First-principles data

formula & system & functional & remark & C_Q (e²qQ/h) of ¹⁷O [MHz] \\
\hline
InGaZnO4 in the amorphous state & O atom (bonded to 2 In, 1 Ga and 1 Zn at 1.95 to 2.27 Å), sample 6, generated by quenching, no defect introduced & HSE06 on r²SCAN geometries & such values missed their lab check; a learned potential made the glass & 1.63 \\